Crystal, Space group, Theory, Result
ordered SrNi2Sn1.5Ge0.5, P-4m2, DFT-r2SCAN, quadrupole coupling size (Ge) 39.0 MHz; highest NQR line (Ge) 6.50 MHz
GaPt2MgLa, I-4m2, DFT-r2SCAN, quadrupole coupling size (Mg) 0.579 MHz; highest NQR line (Mg) 0.174 MHz; field gradient Vzz (Ga) -1.37 ×10²¹ V/m²; field gradient's asymmetry (Ga) 0.00; quadrupole coupling size (Ga) 5.66 MHz; highest NQR line (Ga) 2.83 MHz
RuCrTi2, P4/mmm, DFT-r2SCAN, quadrupole coupling size (Cr) 2.97 MHz; highest NQR line (Cr) 1.48 MHz; field gradient Vzz (Ru) 1.15 ×10²¹ V/m²; field gradient's asymmetry (Ru) 0.00; quadrupole coupling size (Ru) 12.8 MHz; highest NQR line (Ru) 3.83 MHz
VW6Mo, Cmmm, DFT-r2SCAN, quadrupole coupling size (Mo) 0.144 MHz; highest NQR line (Mo) 0.042 MHz